Simulation summary

Calculations on one NH3 molecule in boron-doped amorphous silica (4 B per 15 Si, Si30B8O72 supercell) (at one cell's lowest site, centred 2.13 Å from the nearest atom of the undisturbed glass, closest contact N to B 1.64 Å) with PBE0-D3(BJ) on r2SCAN+rVV10 geometries (remark: not checked against measurements; the glass is a bond-switching model) yield an energy of solution from the gas phase (negative if energetically favourable) of -1.06 eV. Calculations on an interstitial Mn atom in hexagonal TaN (P-6m2) with optB86b-vdW on r2SCAN geometries (remark: not checked against measurements) yield a solution energy of Mn relative to bulk Mn of 7.48 eV. Calculations on an additional gold atom in the amorphous HfO2 matrix (charge +3, Fermi level at mid-gap, mean over cells' lowest sites) with HSE06 on r2SCAN geometries (remark: not checked against measurements; a learned potential made the glass; the glass settled further in some cells) yield an incorporation energy relative to an isolated Au atom of 2.10 eV. With PBE0-D3(BJ) on r2SCAN+rVV10 geometries, we obtain for one Ar atom in Y2Si2O7 in non-crystalline form (at one cell's lowest site, centred 2.44 Å from the nearest atom of the undisturbed glass, closest contact Ar to O 2.68 Å) (remark: not checked against measurements; a learned potential made the glass) an energy of solution from the gas phase (negative if energetically favourable) of 0.62 eV. Calculations on one Ne atom in Al2SiO5 in non-crystalline form (at one cell's lowest site, centred 2.49 Å from the nearest atom of the undisturbed glass, closest contact Ne to O 2.69 Å) with r2SCAN+rVV10 (remark: not checked against measurements; a learned potential made the glass; bonds of the glass change; counted from a lower form of the glass) yield an energy of solution from the gas phase (negative if energetically favourable) of 0.01 eV and a zero-point vibrational energy (ZPVE) correction to the solution energy of 0.03 eV. Calculations on O trapped at a vacancy of C in Ti2CN (I41/amd) (O next to 6 Ti, one N atom moved from its own site to a site of C, including the vacancy's formation, O taken from H2O with release of H2, removed C referred to the pure element) with r2SCAN+rVV10 on rescaled r2SCAN geometries (remark: not checked against measurements) yield an E_sol (no ZPE) of -1.28 eV and a zero-point-corrected dissolution energy (zero-point term from r²SCAN) of -1.51 eV. Calculations on Be replacing Os in cubic OsAl (Pm-3m) with optB86b-vdW on r2SCAN geometries (remark: not checked against measurements) yield a defect formation energy of dissolved Be, chemical potentials fixed by bulk Be and bulk Os of 0.75 eV. With RPBE on r2SCAN geometries, we obtain for Ni replacing Hf in cubic HfC (Fm-3m) (remark: not checked against measurements) a defect formation energy of dissolved Ni, chemical potentials fixed by bulk Ni and bulk Hf of 5.68 eV.